In1 Pb1 Sb2 (No. 166) | DFT-LDA | density of states within about 0.2 eV of the Fermi level 0.592 states/eV per atom | mean Fermi velocity 9.120 10⁵ m/s
Al1 Lu1 S6 Y2 (No. 146) | DFT (r2SCAN) | hole mass (harmonic mean over directions) 0.577 m_e
Bi1 S2 Sb1 Te1 (No. 10) | rVV10 | mean electron mass 0.20 electron masses
Bi3 O2 S3 (No. 139), under uniaxial strain of +3% in the [100] direction | PET-OMAD-S+D3(BJ) (machine-learned potential) | lowest optical phonon at the zone centre (negative if imaginary) 13.49 cm⁻¹